Simulation summary

[BLYP] B2 FeV (remark: doubtful): magnetic moment = 0.43 μ_B/atom; vs experimental value: saturation moment per atom 0.49 μB (CuZn type, 0 K, ordered state)